compound & symmetry & system & theory & remark & result \\
\hline
dehydroxylated α-quartz SiO2(0001) with siloxane bridges & - & etch step (*O)3SiF + H2O(g) → (*O)2SiF(OH) + *OH (H2O breaking the Si-O back bond; once the site has reacted with 1 HF), 1.44 nm² cell & r2SCAN+rVV10 & - & outward dipole moment of the cell at the TS relative to the unreacted surface 0.40 e Å; μ_⊥(products adsorbed) − μ_⊥(initial surface) per cell, positive toward the vacuum 0.32 e Å \\
reaction MoH2(cyclo[CCHCHCHCH])(Cp)* → MoH2(Cp)* + cyclo[CCHCHCHCH]* on Mo/Si-terminated tetragonal MoSi2(110) & - & - & harmonic transition-state theory on rev-vdW-DF2 & this method missed its lab check on barriers & 300 °C reverse rate constant per site at unit coverages, log10(k/s⁻¹) 3.4 \\
alpha-gallium(III) nitride & - & Al–vacancy complex (Al(Ga)–Va(Ga)), charge -3, C1 symmetry, local vibrational mode: the highest of 5 found about its light atoms, mainly a stretch of N-Al & HSE06 at r2SCAN's lattice & - & ν_harm 862 1/cm \\
β-ZrF4(100) slab with one ZrF4 unit added & - & reaction Zr* + NMe3(g) → Zr(NMe3)* at the added Zr atom (originally bonded to 6 F), 1.54 nm² cell & HSE06-D3(BJ)//r2SCAN+rVV10 & not checked against measurements & ligand-uptake reaction energy -1.45 eV \\
interstitial H in non-crystalline In-Si oxide of metal ratio In:Si = 14:1 & - & 152-atom sample no. 1 & DD-PBE0 & a learned potential made the glass; not checked against measurements & depth of the (+1/-1) level below the conduction band edge with each charge state at its most stable site and only the hydride counted at -1 -0.90 eV; E_c − E(+1/-1), lowest-energy site for each charge state -0.90 eV \\
a-In–Ga–Zn–O with cation ratio In:Ga:Zn = 3:1:2 & - & O atom (bonded to 1 In, 1 Ga and 1 Zn; 3.28 Å from the defect) at interstitial H (charge -1; as H on metal; nearest metals Zn at 1.6 Å, Zn at 1.8 Å, Zn at 3.0 Å, Zn at 3.6 Å and Ga at 3.7 Å) & HSE06 on r2SCAN geometries & such values missed their lab check; a learned potential made the glass; usually not the lowest form at this charge; includes a lasting rearrangement of the glass & ¹⁷O C_Q 5.34 MHz \\
In-vacancy defect near the Al2O3–In0.5Ga0.5As(001) (cation-terminated) interface & - & 3.3 Å into the In0.5Ga0.5As from interface 2, the lower cation-terminated (001) face of In0.5Ga0.5As against Al2O3, at a site bonded to 4 As & TASK & one site in one model; shallow levels aren't counted; the defect moves or rebonds away from this site; includes a wider rearrangement of the stack & thermodynamically stable charge state for E_F at the In0.5Ga0.5As valence band maximum 3 e; equilibrium charge state with E_F at the conduction band edge of In0.5Ga0.5As -1 e \\
amorphous indium-gallium oxide (1:1 In:Ga) & - & O atom (bonded to 3 In and 1 Ga; to 2 In and 1 Ga without the defect; 3.78 Å from the defect) at an O vacancy (charge +2; the missing O was bonded to 3 In and 1 Ga; nearest metals In at 2.3 Å, Ga at 2.4 Å, In at 2.6 Å, In at 2.8 Å and In at 3.8 Å) & HSE06 on r2SCAN geometries & such values missed their lab check; a learned potential made the glass & ¹⁷O C_Q -3.22 MHz \\
Zn-doped SrHfO3 perovskite (1 Zn replacing Sr per 8 f.u.) & - & stress-free, space group Pm, pseudocubic axes a ≤ b ≤ c, single domain at 0 K and fixed strain & PBEsol & not checked against measurements & large-signal permittivity along b over ±1 MV/cm 26.9; b-axis polarization induced by an electric field of 1 MV/cm 2.29 μC cm⁻²; W_st (1 MV/cm, E ∥ b) 1.14 J/cm³ \\
α-aluminum oxide & R-3c & Si–Y complex (Si(Al)–Y(Al)), charge +1, atom: O with 1 Si at 1.86 Å, 2 Al at 1.86 to 1.93 Å and 1 Y at 2.34 Å, 1.9 Å from the defect & r2SCAN ΔSCF & such values missed their lab check & ΔBE(O 1s) vs. defect-free bulk 0.46 eV; initial-state O 1s binding-energy shift with respect to the pristine crystal 0.66 eV; final-state contribution to the O 1s core-level shift relative to the perfect crystal -0.20 eV \\
amorphous In-Ga-Zn oxide (In:Ga:Zn = 4:1:1) & - & O atom (bonded to 1 In and 2 Zn; 3.85 Å from the defect) at interstitial H (charge +1; as a hydroxyl; nearest metals Ga at 2.7 Å, Ga at 2.7 Å, In at 2.8 Å, In at 2.8 Å and In at 3.0 Å) & r²SCAN & not checked against measurements; a learned potential made the glass; without the cell's charged background, about 0.2 eV higher per unit of positive charge; with the core hole its sign may differ & O 1s BE shift (initial state only) vs. mean O BE of the defect-free film -0.66 eV; initial-state O 1s core-level shift (CLS) from the same atom's binding energy in the pristine structure 0.08 eV \\
HCOOH adsorbed on Rh(111) precovered with 1.3 (Cp) per nm² & - & 1.57 nm² cell & optB88-vdW//rev-vdW-DF2 & the same calculation in rev-vdW-DF2 missed its lab check on clean surfaces; an adsorbed state may be short-lived; the clean surface's cell may differ in width & adsorption energy penalty vs. the clean surface (positive = weaker binding) 0.04 eV \\